DFT results

At the derived from the RPA on the spins' coupling (on r2SCAN+U's orbitals) level, Ni₂Fe₂O₃(SeO₃)₂ (P321) shows a lead of the best antiparallel order over parallel spins by the RPA of 132 meV per magnetic atom.